Simulation summary

tetragonal ordered Pt<sub>3</sub>In<sub>0.75</sub>Al<sub>0.25</sub> in P4/mmm by r2SCAN meta-GGA → average QTAIM charge of Pt -0.47 e, average QTAIM charge of In 1.14 e, average QTAIM charge of Al 2.18 e
monoclinic C<sub>12</sub>H<sub>11</sub>BrO<sub>2</sub> in P2<sub>1</sub> by r²SCAN+rVV10 → average QTAIM charge of C 0.14 e, average QTAIM charge of H 0.07 e, average QTAIM charge of O -1.17 e, average QTAIM charge of Br -0.09 e
C17H10BrNO3 in P-1 by r²SCAN+rVV10 → average QTAIM charge of C 0.23 e, average QTAIM charge of H 0.08 e, average QTAIM charge of O -1.14 e, average QTAIM charge of N -1.28 e, average QTAIM charge of Br -0.08 e
tetragonal BaMg<sub>2</sub>In in P4/nmm by r2SCAN meta-GGA → average QTAIM charge of Ba 1.11 e, average QTAIM charge of Mg 0.68 e, average QTAIM charge of In -2.47 e
monoclinic RhVTe<sub>4</sub> in Cm by r²SCAN+rVV10 → average QTAIM charge of Rh -0.23 e, average QTAIM charge of V 1.12 e, average QTAIM charge of Te -0.22 e
monoclinic C<sub>4</sub>H<sub>6</sub>O<sub>3</sub> in P2<sub>1</sub>/c by r²SCAN+rVV10 → average QTAIM charge of C 0.51 e, average QTAIM charge of H 0.27 e, average QTAIM charge of O -1.23 e
orthorhombic SrAgZn<sub>3</sub> in Cmcm by r2SCAN meta-GGA → average QTAIM charge of Sr 1.40 e, average QTAIM charge of Ag -0.70 e, average QTAIM charge of Zn -0.23 e
tetragonal Li<sub>2</sub>EuHfF<sub>8</sub> in I-4 by r2SCAN meta-GGA → average QTAIM charge of Li 0.92 e, average QTAIM charge of Eu 1.71 e, average QTAIM charge of Hf 2.93 e, average QTAIM charge of F -0.81 e
monoclinic Ca<sub>4</sub>Ag<sub>5</sub>Zn<sub>2</sub> in P2/m by r2SCAN meta-GGA → average QTAIM charge of Ca 1.38 e, average QTAIM charge of Ag -0.87 e, average QTAIM charge of Zn -0.60 e
Sr2Ag4Zn3 in Fmmm by r2SCAN meta-GGA → average QTAIM charge of Sr 1.33 e, average QTAIM charge of Ag -0.52 e, average QTAIM charge of Zn -0.19 e
W2Rh in I4/mmm by r2SCAN meta-GGA → average QTAIM charge of W 0.36 e, average QTAIM charge of Rh -0.72 e
tetragonal TaNbPdPt in P4mm by r2SCAN meta-GGA → average QTAIM charge of Ta 1.01 e, average QTAIM charge of Nb 0.91 e, average QTAIM charge of Pd -0.73 e, average QTAIM charge of Pt -1.19 e
La2PdZn3 in Pmm2 by r2SCAN meta-GGA → average QTAIM charge of La 1.43 e, average QTAIM charge of Pd -1.17 e, average QTAIM charge of Zn -0.56 e
tetragonal HfNbSi<sub>2</sub>P<sub>2</sub> in P4mm by r2SCAN meta-GGA → average QTAIM charge of Hf 1.70 e, average QTAIM charge of Nb 1.32 e, average QTAIM charge of Si -0.49 e, average QTAIM charge of P -1.02 e
orthorhombic AgCdAsO<sub>4</sub> in Fdd2 by r2SCAN meta-GGA → average QTAIM charge of Ag 0.69 e, average QTAIM charge of Cd 1.39 e, average QTAIM charge of As 2.79 e, average QTAIM charge of O -1.22 e
tetragonal SrMg<sub>2</sub>RhGa in P4/mmm by r2SCAN meta-GGA → average QTAIM charge of Sr 1.27 e, average QTAIM charge of Mg 1.25 e, average QTAIM charge of Rh -3.42 e, average QTAIM charge of Ga -0.36 e
tetragonal FeRh<sub>4</sub>PdGa<sub>2</sub> in P4/mmm by r2SCAN meta-GGA → average QTAIM charge of Fe 0.78 e, average QTAIM charge of Rh -0.45 e, average QTAIM charge of Pd -0.18 e, average QTAIM charge of Ga 0.59 e
triclinic C<sub>15</sub>H<sub>13</sub>N<sub>3</sub> in P-1 by r²SCAN+rVV10 → average QTAIM charge of C 0.20 e, average QTAIM charge of H 0.06 e, average QTAIM charge of N -1.29 e
triclinic C<sub>19</sub>H<sub>16</sub>N<sub>2</sub>O<sub>4</sub> in P1 by r²SCAN+rVV10 → average QTAIM charge of C 0.25 e, average QTAIM charge of H 0.18 e, average QTAIM charge of O -1.24 e, average QTAIM charge of N -1.33 e
BaAuF4 in I4/mcm by r2SCAN meta-GGA → average QTAIM charge of Ba 1.75 e, average QTAIM charge of Au 1.16 e, average QTAIM charge of F -0.73 e
orthorhombic V<sub>11</sub>Ru in Immm by r2SCAN meta-GGA → average QTAIM charge of V 0.17 e, average QTAIM charge of Ru -1.82 e
rhombohedral MgGa<sub>12</sub>Al<sub>6</sub> in R-3m by r2SCAN meta-GGA → average QTAIM charge of Mg 1.45 e, average QTAIM charge of Ga -0.59 e, average QTAIM charge of Al 0.95 e
triclinic ordered Ba<sub>1.5</sub>Sr<sub>0.5</sub>CaWO<sub>6</sub> in P1 by r2SCAN meta-GGA → average QTAIM charge of Ba 1.60 e, average QTAIM charge of Sr 1.65 e, average QTAIM charge of Ca 1.57 e, average QTAIM charge of W 3.13 e, average QTAIM charge of O -1.32 e
orthorhombic InPS<sub>4</sub> in C222<sub>1</sub> by r²SCAN+rVV10 → average QTAIM charge of In 1.37 e, average QTAIM charge of P 1.57 e, average QTAIM charge of S -0.73 e
ScMgGa2 in Cmcm by r2SCAN meta-GGA → average QTAIM charge of Sc 1.47 e, average QTAIM charge of Mg 1.52 e, average QTAIM charge of Ga -1.50 e
rhombohedral ThZnAsN in R-3m by r2SCAN meta-GGA → average QTAIM charge of Th 2.35 e, average QTAIM charge of Zn 0.58 e, average QTAIM charge of As -1.18 e, average QTAIM charge of N -1.75 e
CaPt2Sn2 in P4/nmm by r2SCAN meta-GGA → average QTAIM charge of Ca 1.48 e, average QTAIM charge of Pt -1.30 e, average QTAIM charge of Sn 0.56 e
Pr4Mg5Ge6 in Cmc21 by r2SCAN meta-GGA → average QTAIM charge of Pr 1.47 e, average QTAIM charge of Mg 1.51 e, average QTAIM charge of Ge -2.24 e
tetragonal V<sub>2</sub>CrZn in P4/mmm by r2SCAN meta-GGA → average QTAIM charge of V 0.59 e, average QTAIM charge of Cr -0.43 e, average QTAIM charge of Zn -0.76 e
orthorhombic Na<sub>5</sub>TiCl<sub>8</sub> in Cmmm by r²SCAN+U+rVV10 → average QTAIM charge of Na 0.88 e, average QTAIM charge of Ti 1.93 e, average QTAIM charge of Cl -0.79 e
hexagonal Y<sub>3</sub>Sc<sub>3</sub>ReTe<sub>2</sub> in P-62m by r2SCAN meta-GGA → average QTAIM charge of Y 1.39 e, average QTAIM charge of Sc 1.22 e, average QTAIM charge of Re -4.18 e, average QTAIM charge of Te -1.84 e
Th2OsZn in P21/m by r2SCAN meta-GGA → average QTAIM charge of Th 1.41 e, average QTAIM charge of Os -2.01 e, average QTAIM charge of Zn -0.80 e